| Compound | System | Functional | Remark | Result |
|---|---|---|---|---|
| (CH3)2NNH2* → N(CH3)2* + NH2* elementary step on ruthenium (0001) with 0.6 p-cymene molecules per square nanometre | 1.59 nm² cell, cymene: p-cymene | harmonic transition-state theory on optB88-vdW//rev-vdW-DF2 | the same calculation in rev-vdW-DF2 missed its lab check on clean surfaces' barriers; any barrier to entering the layer is left out; may be too fast, as any rise to the separated fragments isn't counted | log10 of the reaction probability per collision from the gas (300 °C, if the layer doesn't block it) 0.0 |
| surface reaction Ir(acac)3(ads) → Ir(acac)2(ads) + acac(ads) on Ir(211) at an initial Al coverage of 4.4 nm⁻² | 1.82 nm² cell, acac: acetylacetonate | harmonic transition-state theory on RPBE//rev-vdW-DF2 | DFT didn't follow the whole path; may be too fast, as any rise to the separated fragments isn't counted | log10 of the reaction probability per collision from the gas (300 °C) -17.7 |
| dissociation of adsorbed HCOOH into adsorbed HCO and OH on Rh(111) with 1.3 cyclopentadienyl (Cp) per nm² already adsorbed | cell cross-section 1.57 nm^2 | harmonic transition-state theory on optB88-vdW//rev-vdW-DF2 | the same calculation in rev-vdW-DF2 missed its lab check on clean surfaces' barriers; any barrier to entering the layer is left out | log10 of the reaction probability per collision from the gas (300 °C, if the layer doesn't block it) -0.5 |
| elementary step SiH3Cl* → SiH2Cl* + H* on the Si termination of tetragonal WSi2(112) at 6.4 nm⁻² Br precoverage | cell cross-section 1.24 nm^2 | harmonic transition-state theory on r2SCAN+rVV10//rev-vdW-DF2 | the same calculation in rev-vdW-DF2 missed its lab check on clean surfaces' barriers; the layer has a lower arrangement that the search missed; the surface itself rearranges; the layer rearranges into a higher form than its reference, and a lower one may exist | log10 of the reaction probability per collision from the gas (300 °C, if the layer doesn't block it) -10.9 |
| the reaction (CH3)3CNH2* → CH3C(CH2)(CH3)NH2* + H* on Mo(110) precovered with 1.1 PhMe per nm² | 1.75 nm² cell | harmonic transition-state theory on rev-vdW-DF2 | this method missed its lab check on clean surfaces' barriers; any barrier to entering the layer is left out; may be too fast, as any rise to the separated fragments isn't counted | log10 of the reaction probability per collision from the gas (300 °C, if the layer doesn't block it) -0.1 |
| reaction Si2Cl6* → SiCl2SiCl3* + Cl* on Ni-terminated δ-Ni2Si(100) (axes b < a < c) precovered with 3.8 Cl per nm² | cell cross-section 1.05 nm^2 | harmonic transition-state theory on RPBE//rev-vdW-DF2 | the layer rearranges into a higher form than its reference, and a lower one may exist; any barrier to entering the layer is left out; DFT didn't follow the whole path; may be too fast, as any rise to the separated fragments isn't counted | log10 of the reaction probability per collision from the gas (300 °C, if the layer doesn't block it) -17.9 |
| reaction Mo(C6H6)2* → Mo(cyclo[CCHCHCHCHCH])(C6H6)* + H* on Si-terminated tetragonal MoSi2(112) precovered with 4.8 H per nm² | cell cross-section 1.65 nm^2 | harmonic transition-state theory on r2SCAN+rVV10//rev-vdW-DF2 | the same calculation in rev-vdW-DF2 missed its lab check on clean surfaces' barriers; the surface itself rearranges; any barrier to entering the layer is left out; may be too fast, as any rise to the separated fragments isn't counted | log10 of the reaction probability per collision from the gas (300 °C, if the layer doesn't block it) -4.9 |
| the reaction Si2Cl6* → 2 SiCl3* on Si-terminated NbSi2(10-12) precovered with 3.9 Si per nm² | 1.53 nm² cell | harmonic transition-state theory on RPBE//rev-vdW-DF2 | the search may have missed a lower arrangement of the layer; DFT didn't follow the whole path | log10 of the reaction probability per collision from the gas (300 °C) -15.1 |
| reaction Ru(chd)(CO)3* → Ru(chd)(CO)2* + CO* on Al-terminated RuAl(100) precovered with 1.9 CH3CH(CH2)CH3 per nm² | 1.61 nm² cell, chd: 1,3-cyclohexadiene | harmonic transition-state theory on optB88-vdW//rev-vdW-DF2 | the same calculation in rev-vdW-DF2 missed its lab check on clean surfaces' barriers; any barrier to entering the layer is left out; DFT didn't follow the whole path; may be too fast, as any rise to the separated fragments isn't counted | log10 of the reaction probability per collision from the gas (300 °C, if the layer doesn't block it) 0.0 |
| reaction Si2Cl6* → 2 SiCl3* on Co/Si-terminated CoSi(100) precovered with 0.6 iPr-dad per nm² | 1.56 nm² cell, iPr-dad: 1,4-diisopropyl-1,4-diazabutadiene | harmonic transition-state theory on RPBE//rev-vdW-DF2 | the saddle is mainly another motion than the bond's breaking; may be too fast, as any rise to the separated fragments isn't counted; further bonds break past the saddle | log10 of the reaction probability per collision from the gas (300 °C, if the layer doesn't block it) -11.6 |
| dissociation of adsorbed SiH2I2 into adsorbed SiHI2 and H on the Si-terminated C54-TiSi2(111) surface precovered with 4.4 CH3CH(CH3)O/nm² | cell cross-section 1.36 nm^2 | harmonic transition-state theory on RPBE//rev-vdW-DF2 | the layer has a lower arrangement that the search missed; the surface itself rearranges; counts from the reactant's rearranged layer; the top may be too high, as its layer is in a higher form than the reactant's; the search may have missed a lower arrangement of the layer | log10 of the reaction probability per collision from the gas (300 °C, if the layer doesn't block it) -37.4 |
| reaction NiCp2* → Ni(Cp)* + (Cp)* on Ni/Si-terminated NiSi(111) precovered with 7.8 Ni per nm² | cell cross-section 1.54 nm^2 | harmonic transition-state theory on RPBE//rev-vdW-DF2 | may be too fast, as any rise to the separated fragments isn't counted | log10 of the reaction probability per collision from the gas (300 °C) 0.0 |